First-principles data

| formula | space group | functional | result |
|---|---|---|---|
| ScCoC | P42/mmc | r²SCAN | highest magnetic moment on any atom 1.24 μ_B; saturation magnetization 0.00 T; magnitude of the spin polarization at the Fermi level 0.0 %; energy gain of the FM state over the most stable alternative spin configuration -46.2 meV per magnetic atom |
| KNa2BP2 | I4/mmm | r2SCANh | calculated minimum direct band gap 2.63 eV; calculated density 1.70 g cm⁻³ |
| LiNi2Si | Fm-3m | PBEsol | line resistivity at 8 nm linewidth and 300 K (square cross-section) 14.7 μΩ·cm |
| Ca2PdBr6 | C2/m | r2SCAN+rVV10 | cell volume per atom 29.7 Å^3/atom |